DFT results

Within DFT (r2SCAN), Cd on the Ga site in GaN (N↑ − N↓ equivalent to 1 μB at q = 0 and 0 μB at q = -1) (remark: such values missed their lab check) is found to have a Franck–Condon energy EFC in final charge state 0, from the ground-state geometry of initial charge state -1 of 0.19 eV, a Huang–Rhys factor in charge state 0, starting from the geometry of charge state -1 of 2.9, an effective phonon frequency ħΩ for charge state 0 in the 0/-1 configuration coordinate diagram of 31 meV, a Franck–Condon energy EFC in final charge state -1, from the ground-state geometry of initial charge state 0 of 0.21 eV, a Huang–Rhys factor in charge state -1, starting from the geometry of charge state 0 of 3.3 and an effective phonon frequency ħΩ for charge state -1 in the 0/-1 configuration coordinate diagram of 39 meV.
Within hybrid DFT (HSE06), Li on Zr's site in monoclinic ZrO2 (P21/c) (net spin 0 μB at charge -1 and 1 μB at charge -2) (remark: one charge is never the lowest (negative U); from an extrapolated curve; such values missed their lab check) is found to have a Franck–Condon energy EFC in final charge state -1, from the ground-state geometry of initial charge state -2 of 3.04 eV and a Franck–Condon energy EFC in final charge state -2, from the ground-state geometry of initial charge state -1 of 3.99 eV.
Within DFT (r2SCAN), Ta on the Hf site in baddeleyite-type HfO2 (N↑ − N↓ equivalent to 0 μB at q = +1 and 1 μB at q = 0) (remark: such values missed their lab check) is found to have a Franck–Condon energy EFC in final charge state +1, from the ground-state geometry of initial charge state 0 of 0.80 eV, a Huang–Rhys factor in charge state +1, starting from the geometry of charge state 0 of 14, an effective phonon frequency ħΩ for charge state +1 in the +1/0 configuration coordinate diagram of 48 meV and an effective phonon frequency ħΩ for charge state 0 in the +1/0 configuration coordinate diagram of 45 meV.
Within DD-r2SCAN, P on the O site in MgO (N↑ − N↓ equivalent to 0 μB at q = +3 and 1 μB at q = +2) (remark: it has rearranged away from the named sites; a lower electronic state was found; one charge is never the lowest (negative U); such values missed their lab check) is found to have a Franck–Condon energy EFC in final charge state +3, from the ground-state geometry of initial charge state +2 of 3.37 eV and a Franck–Condon energy EFC in final charge state +2, from the ground-state geometry of initial charge state +3 of 3.08 eV.
Within HISS, a vacancy–B defect pair (V(C)–B(Si)) in 4H-SiC (on the hexagonal site of C and the quasi-cubic site of Si, magnetic moment 0 μB at charge +1 and 1 μB at charge 0, metastable configuration at charge +1) (remark: such values missed their lab check) is found to have a Franck–Condon energy EFC in final charge state +1, from the ground-state geometry of initial charge state 0 of 0.56 eV, a Huang–Rhys factor in charge state +1, starting from the geometry of charge state 0 of 12, an effective phonon frequency ħΩ for charge state +1 in the +1/0 configuration coordinate diagram of 40 meV, a Franck–Condon energy EFC in final charge state 0, from the ground-state geometry of initial charge state +1 of 0.51 eV, a Huang–Rhys factor in charge state 0, starting from the geometry of charge state +1 of 11 and an effective phonon frequency ħΩ for charge state 0 in the +1/0 configuration coordinate diagram of 40 meV.
Within HISS, Se on the O site in alpha-quartz SiO2 (total spin moment of 2 μB in the +2 charge state and 1 μB in the +1 charge state, with a metastable structure in the +1 charge state) (remark: the spin is unsure; such values missed their lab check) is found to have a Franck–Condon energy EFC in final charge state +2, from the ground-state geometry of initial charge state +1 of 1.09 eV, a Huang–Rhys factor in charge state +2, starting from the geometry of charge state +1 of 31, an effective phonon frequency ħΩ for charge state +2 in the +2/+1 configuration coordinate diagram of 26 meV, a Franck–Condon energy EFC in final charge state +1, from the ground-state geometry of initial charge state +2 of 1.12 eV, a Huang–Rhys factor in charge state +1, starting from the geometry of charge state +2 of 33 and an effective phonon frequency ħΩ for charge state +1 in the +2/+1 configuration coordinate diagram of 26 meV.
Within hybrid DFT (HSE06), N on the O site in monoclinic InGaZnO4 (P2/m, monoclinic) (ordered-cation cell, O site, neighbours 2 Ga + 2 Zn, d_avg = 2.03 Å, M = 2 μB (q = +1), M = 1 μB (q = 0), metastable at q = +1) (remark: one charge is never the lowest (negative U); from an extrapolated curve; such values missed their lab check) is found to have a Franck–Condon energy EFC in final charge state +1, from the ground-state geometry of initial charge state 0 of 0.66 eV and a Huang–Rhys factor in charge state +1, starting from the geometry of charge state 0 of 19.
Ga at a substitutional site in cubic diamond (C) (N↑ − N↓ equivalent to 2 μB at q = +1 and 1 μB at q = 0) was studied in DFT (r2SCAN) (remark: one charge would lose its carrier to a band; such values missed their lab check), where its Franck–Condon energy EFC in final charge state +1, from the ground-state geometry of initial charge state 0 equals 0.09 eV, its Huang–Rhys factor in charge state +1, starting from the geometry of charge state 0 equals 1.5, its effective phonon frequency ħΩ for charge state +1 in the +1/0 configuration coordinate diagram equals 59 meV, its Franck–Condon energy EFC in final charge state 0, from the ground-state geometry of initial charge state +1 equals 0.08 eV, its Huang–Rhys factor in charge state 0, starting from the geometry of charge state +1 equals 1.0 and its effective phonon frequency ħΩ for charge state 0 in the +1/0 configuration coordinate diagram equals 73 meV.
Within hybrid DFT (HSE06), an O–H defect pair (O(i)–H(i)) in Si (N↑ − N↓ equivalent to 0 μB at q = +1 and 1 μB at q = 0) (remark: one charge is never the lowest (negative U); such values missed their lab check) is found to have a Franck–Condon energy EFC in final charge state +1, from the ground-state geometry of initial charge state 0 of 0.09 eV, a Huang–Rhys factor in charge state +1, starting from the geometry of charge state 0 of 2.9, an effective phonon frequency ħΩ for charge state +1 in the +1/0 configuration coordinate diagram of 30 meV, a Franck–Condon energy EFC in final charge state 0, from the ground-state geometry of initial charge state +1 of 0.05 eV, a Huang–Rhys factor in charge state 0, starting from the geometry of charge state +1 of 2.6 and an effective phonon frequency ħΩ for charge state 0 in the +1/0 configuration coordinate diagram of 21 meV.
Within DFT (r2SCAN), Sn on the Al site in AlN (N↑ − N↓ equivalent to 0 μB at q = +1 and 1 μB at q = 0) (remark: one charge is never the lowest (negative U); from an extrapolated curve; such values missed their lab check) is found to have a Franck–Condon energy EFC in final charge state 0, from the ground-state geometry of initial charge state +1 of 0.88 eV and a Huang–Rhys factor in charge state 0, starting from the geometry of charge state +1 of 20.
Within hybrid DFT (HSE06), Ag on Ti's site in rutile TiO2 (P42/mnm) (net spin 0 μB at charge -1 and 1 μB at charge -2, in a metastable form at charge -2) (remark: the spin is unsure; a lower electronic state was found; depends on the cell's size; such values missed their lab check) is found to have a Franck–Condon energy EFC in final charge state -1, from the ground-state geometry of initial charge state -2 of 1.02 eV, a Huang–Rhys factor in charge state -1, starting from the geometry of charge state -2 of 26, an effective phonon frequency ħΩ for charge state -1 in the -1/-2 configuration coordinate diagram of 33 meV, a Franck–Condon energy EFC in final charge state -2, from the ground-state geometry of initial charge state -1 of 1.13 eV, a Huang–Rhys factor in charge state -2, starting from the geometry of charge state -1 of 38 and an effective phonon frequency ħΩ for charge state -2 in the -1/-2 configuration coordinate diagram of 25 meV.
Within DD-r2SCAN, W on the Hf site in monoclinic HfZrO4 (Pc, monoclinic) (N↑ − N↓ equivalent to 1 μB at q = -3 and 0 μB at q = -4) (remark: such values missed their lab check) is found to have a Franck–Condon energy EFC in final charge state -3, from the ground-state geometry of initial charge state -4 of 1.24 eV, a Huang–Rhys factor in charge state -3, starting from the geometry of charge state -4 of 57, an effective phonon frequency ħΩ for charge state -3 in the -3/-4 configuration coordinate diagram of 18 meV, a Franck–Condon energy EFC in final charge state -4, from the ground-state geometry of initial charge state -3 of 0.83 eV, a Huang–Rhys factor in charge state -4, starting from the geometry of charge state -3 of 40 and an effective phonon frequency ħΩ for charge state -4 in the -3/-4 configuration coordinate diagram of 15 meV.
Within DFT (r2SCAN), O on the N site in beta-Si3N4 (3-coordinate N site, mean N–Si bond length 1.74 Å, spin-only moments 1 μB (charge -2) and 0 μB (charge -3), charge -2 in a higher-lying local minimum) (remark: it has rearranged away from the named sites; one charge is never the lowest (negative U); such values missed their lab check) is found to have a Franck–Condon energy EFC in final charge state -2, from the ground-state geometry of initial charge state -3 of 0.91 eV, a Huang–Rhys factor in charge state -2, starting from the geometry of charge state -3 of 15, an effective phonon frequency ħΩ for charge state -2 in the -2/-3 configuration coordinate diagram of 53 meV, a Franck–Condon energy EFC in final charge state -3, from the ground-state geometry of initial charge state -2 of 0.94 eV, a Huang–Rhys factor in charge state -3, starting from the geometry of charge state -2 of 14 and an effective phonon frequency ħΩ for charge state -3 in the -2/-3 configuration coordinate diagram of 58 meV.
Within HISS, Rh on Al's site in α-Al2O3 (R-3c) (net spin 2 μB at charge -2 and 1 μB at charge -3) (remark: one charge is never the lowest (negative U); a lower electronic state was found; such values missed their lab check) is found to have a Franck–Condon energy EFC in final charge state -2, from the ground-state geometry of initial charge state -3 of 2.97 eV and a Franck–Condon energy EFC in final charge state -3, from the ground-state geometry of initial charge state -2 of 2.04 eV.
Zn on the La site in A-type La2O3 (N↑ − N↓ equivalent to 0 μB at q = -1 and 1 μB at q = -2) was studied in hybrid DFT (HSE06) (remark: one charge is never the lowest (negative U); such values missed their lab check), where its Franck–Condon energy EFC in final charge state -1, from the ground-state geometry of initial charge state -2 equals 1.60 eV.
Within hybrid DFT (HSE06), the C interstitial in β-Ga2O3 (total spin moment of 1 μB in the +1 charge state and 0 μB in the 0 charge state, with a metastable structure in the +1 charge state) (remark: one charge is never the lowest (negative U); such values missed their lab check) is found to have a Franck–Condon energy EFC in final charge state +1, from the ground-state geometry of initial charge state 0 of 1.22 eV, a Huang–Rhys factor in charge state +1, starting from the geometry of charge state 0 of 29, an effective phonon frequency ħΩ for charge state +1 in the +1/0 configuration coordinate diagram of 37 meV, a Franck–Condon energy EFC in final charge state 0, from the ground-state geometry of initial charge state +1 of 1.32 eV, a Huang–Rhys factor in charge state 0, starting from the geometry of charge state +1 of 28 and an effective phonon frequency ħΩ for charge state 0 in the +1/0 configuration coordinate diagram of 41 meV.